Simulation summary

Within HISS, interstitial H in amorphous In-Ga oxide (In:Ga = 1:2) (mean over sites) (remark: a learned potential made the glass; not checked against measurements; in r2SCAN it would probably ionise first at some sites; a larger cell would probably lower r2SCAN's barrier at most sites) is found to have a lowest Eb, metal-bound H → OH, single hop, charge -1 of 1.44 eV.